Computed values

- gallium sesquisulfide [#44], (1 0 0) facet, 12.6 Å thick: r²SCAN (remark: doubtful: it includes the strain energy of another functional's geometry) surface energy 0.44 J/m2
- C3Si [R3m], (11-20) surface, 4.3 Å film: PW91 (remark: doubtful: it includes the strain energy of another functional's geometry) surface energy 1.94 J/m2
- CdZnO$_{2}$ [#26], (0 1 0) facet, 18.2 Å thick: LDA surface energy 1.15 J/m2
- NiPb$_{3}$P$_{4}$ [#121], (1 0 0) facet, 8.9 Å thick: r²SCAN (remark: doubtful: it includes the strain energy of another functional's geometry) surface energy 0.35 J/m2